PET-OMAD-S (machine-learned potential) gives cubic Ca2 O6 W1 Zn1 (space group #225) a compression modulus of 153 GPa.
DFT-r2SCAN gives CaIn2BaCl6 (space group R3) (on the lattice of CaIn2PbCl6) a m_e* of 0.99 mₑ.
DFT-r2SCAN predicts that tetragonal Ag2 Mn1 S4 Si1 (space group #121) (magnetic configuration: parallel) has a maximum site-projected spin moment of 4.237 μ_B.
rVV10 predicts that monoclinic CHN5O3 (space group #9) has a Hill-averaged shear modulus G_H of 9.04 GPa, an E_VRH of 22.70 GPa and a Hill-averaged Poisson ratio of 0.256.
MACE-MPA-0+D3(BJ) (machine-learned potential) predicts that GeH3Cl (space group Cmc21) (at 2 GPa) has a volume of 14.8 Å3/atom.
HSE12s predicts that Fe4Co5 (space group I4/mmm) has a density of states N(E) averaged over approximately E_F ± 0.2 eV of 0.267 states/eV per atom, a spin polarization around the Fermi energy of -13.40 % and a maximum site-projected spin moment of 3.449 μ_B.
SevenNet-l3i5 (machine-learned potential) gives trigonal As1 Ga5 In1 Sb5 (space group #156) a ΔH_f of -0.16 eV/atom.
PBEsol+DMFT predicts that Nb2WHfO8 (space group Cmmm) has a theoretical bandgap energy of 0.00 eV.
v2-sregTM predicts that cubic Al1 Cu4 (space group #198) has a theoretical bandgap energy of 0.00 eV.
SevenNet-l3i5 (machine-learned potential) gives rhombohedral Ag3 S3 Te1 V1 (space group #160) a lowest optical-branch frequency at the BZ center (negative for an imaginary mode) of 25.43 cm-1.
DFT-r2SCAN gives AgCuHgGeSe4 (space group C2) a unit cell dimension a of 8.375 Å, a b-axis length of 11.33 Å, a cell length c of 5.923 Å, a calculated density of 6.356 g/cm^3 and a mean nearest-neighbour (NN) spacing of 2.467 Å.
MACE-MPA-0 (machine-learned potential) gives tetragonal Au3 Ta1 Te4 (space group #111) (remark: doubtful: it relaxed to a cell whose proportions differ from the given one's by over 8%) a volume of 31.2 Å3/atom.
PET-OMAD-S (machine-learned potential) predicts that Hf3TiP4 (space group P-6m2) (P-6m2 order with 50% unlike pairs) has a volume of 16.9 Å3/atom.
DFT-r2SCAN gives HfTi2O6 (space group C2/m) a unit cell dimension a of 9.834 Å, a b-axis length of 3.624 Å, a cell length c of 6.612 Å, a calculated density of 5.961 g/cm^3, a mean nearest-neighbour (NN) spacing of 1.892 Å and a β (conventional cell) of 118.9 degrees.
DFT-PBEsol gives triclinic C1 Hf1 N2 Ti3 (space group #1) (-2.4% axial strain along [100] at fixed cross-section) a density of states N(E) averaged over approximately E_F ± 0.4 eV of 0.334 states/eV per atom, a ΔE vs. the undeformed cell of 8.560 meV per atom and an applied uniaxial stress (σ > 0 for tension) of -10.31 GPa.
SevenNet-0 (machine-learned potential) predicts that hexagonal As3 La5 (space group #193) (remark: doubtful: it relaxed to a cell whose proportions differ from the given one's by over 8%; without LO-TO splitting) has a highest-frequency Γ mode without LO–TO splitting of 151 cm-1.